Simulation summary

Y2Au3In (Fmmm) was studied in r2SCAN meta-GGA, where its real permittivity ε′ at 633 nm equals -1.5 and its imaginary dielectric function ε_2(633 nm) equals 12. ZrRuAl₅ (P4/mmm) was studied in r2SCAN meta-GGA, where its real permittivity ε′ at 633 nm equals 0.81 and its imaginary dielectric function ε_2(633 nm) equals 21. BaY₄S₆ (Cmcm) was studied in r2SCAN meta-GGA, where its real permittivity ε′ at 633 nm equals 1.7 and its imaginary dielectric function ε_2(633 nm) equals 2.4. In₃Te₂Se₂ (C2/m) was studied in r2SCAN+rVV10, where its real permittivity ε′ at 633 nm equals 7.7 and its imaginary dielectric function ε_2(633 nm) equals 7.5. Within r2SCAN+rVV10, ikunolite (Bi4S3) (R-3m) is found to have a real permittivity ε′ at 633 nm of 12 and an imaginary dielectric function ε_2(633 nm) of 11. Ba₂Au₂Al (C2/m) was studied in r2SCAN meta-GGA, where its real permittivity ε′ at 633 nm equals -5.1 and its imaginary dielectric function ε_2(633 nm) equals 13. Within r2SCAN meta-GGA, ordered CaGa₀.₅Al₀.₅ (Cmcm) is found to have a real permittivity ε′ at 633 nm of -6.7 and an imaginary dielectric function ε_2(633 nm) of 14. Within r2SCAN meta-GGA, Ba5AuZn4 (P4/mmm) is found to have a real permittivity ε′ at 633 nm of -2.3 and an imaginary dielectric function ε_2(633 nm) of 10. Ti₆Rh₇Ga₁₆ (Fm3̄m) was studied in r2SCAN meta-GGA, where its real permittivity ε′ at 633 nm equals -4.8 and its imaginary dielectric function ε_2(633 nm) equals 25. CaLa₄Mg₂ (R3̄m) was studied in r2SCAN meta-GGA, where its real permittivity ε′ at 633 nm equals -13 and its imaginary dielectric function ε_2(633 nm) equals 21. Within r2SCAN meta-GGA, Ir₄InSn₆ (I4̄2m) is found to have a real permittivity ε′ at 633 nm of 10 and an imaginary dielectric function ε_2(633 nm) of 12. Within r2SCAN meta-GGA, LaPd4CuSn2 (R-3m) is found to have a real permittivity ε′ at 633 nm of -5.1 and an imaginary dielectric function ε_2(633 nm) of 10. Ag₆ZnSn (P1̄) was studied in r2SCAN meta-GGA, where its real permittivity ε′ at 633 nm equals -18 and its imaginary dielectric function ε_2(633 nm) equals 13. Within r2SCAN meta-GGA, Nb₄BTe₅ (C2/m) is found to have a real permittivity ε′ at 633 nm of 8.1 and an imaginary dielectric function ε_2(633 nm) of 13. Sr₃Ir₂C (C2/c) was studied in r2SCAN meta-GGA, where its real permittivity ε′ at 633 nm equals 1.2 and its imaginary dielectric function ε_2(633 nm) equals 7.6. Within r2SCAN+rVV10, 2H-NbSe2 (P63/mmc) is found to have a real permittivity ε′ at 633 nm of 11 and an imaginary dielectric function ε_2(633 nm) of 5.8. CaAu₂Ga₅ (C2/m) was studied in r2SCAN meta-GGA, where its real permittivity ε′ at 633 nm equals -11 and its imaginary dielectric function ε_2(633 nm) equals 31. Within r2SCAN meta-GGA, ThPd₅Cu₂ (I4/mmm) is found to have a real permittivity ε′ at 633 nm of -0.30 and an imaginary dielectric function ε_2(633 nm) of 27. Within r2SCAN meta-GGA, Sr3Nb2O7 (I4/mmm) is found to have a real permittivity ε′ at 633 nm of -0.10 and an imaginary dielectric function ε_2(633 nm) of 0.45. YSc₂HfAs₄ (P2/m) was studied in r2SCAN meta-GGA, where its real permittivity ε′ at 633 nm equals 9.6 and its imaginary dielectric function ε_2(633 nm) equals 9.7. Within r2SCAN meta-GGA, SrCaRh₂Zn (Imm2) is found to have a real permittivity ε′ at 633 nm of -0.15 and an imaginary dielectric function ε_2(633 nm) of 13. Pt₂Ag₄Au₃ (C2/m) was studied in r2SCAN meta-GGA, where its real permittivity ε′ at 633 nm equals -9.6 and its imaginary dielectric function ε_2(633 nm) equals 15. Y₅Pd₂Te₂ (Cmce) was studied in r2SCAN+rVV10, where its real permittivity ε′ at 633 nm equals -1.5 and its imaginary dielectric function ε_2(633 nm) equals 11. Within r2SCAN meta-GGA, PuAu₂Zn₃ (P6/mmm) is found to have a real permittivity ε′ at 633 nm of -10 and an imaginary dielectric function ε_2(633 nm) of 16. Within r2SCAN meta-GGA, AgCu₂GeS₄ (I4̄2m) is found to have a real permittivity ε′ at 633 nm of 4.7 and an imaginary dielectric function ε_2(633 nm) of 0.49. ordered Hf₁.₅Ti₀.₅CAs (P3m1) was studied in r2SCAN meta-GGA, where its real permittivity ε′ at 633 nm equals 7.2 and its imaginary dielectric function ε_2(633 nm) equals 14. Y₂Pt₂Zn₁₅ (R3̄m) was studied in r2SCAN meta-GGA, where its real permittivity ε′ at 633 nm equals -9.6 and its imaginary dielectric function ε_2(633 nm) equals 16. Ru₅PtGa₆ (Immm) was studied in r2SCAN meta-GGA, where its real permittivity ε′ at 633 nm equals 5.1 and its imaginary dielectric function ε_2(633 nm) equals 8.8. Within r2SCAN meta-GGA, ScAgZnIn (F4̄3m) is found to have a real permittivity ε′ at 633 nm of -9.1 and an imaginary dielectric function ε_2(633 nm) of 24. Within r2SCAN+rVV10, Sr2SnSb2 (P4/mbm) is found to have a real permittivity ε′ at 633 nm of -0.39 and an imaginary dielectric function ε_2(633 nm) of 15. Within r2SCAN meta-GGA, Pd₆PtSi (R3̄) is found to have a real permittivity ε′ at 633 nm of -8.3 and an imaginary dielectric function ε_2(633 nm) of 19. Zr₆CuSb₂ (P6̄2m) was studied in r2SCAN meta-GGA, where its real permittivity ε′ at 633 nm equals 5.6 and its imaginary dielectric function ε_2(633 nm) equals 21.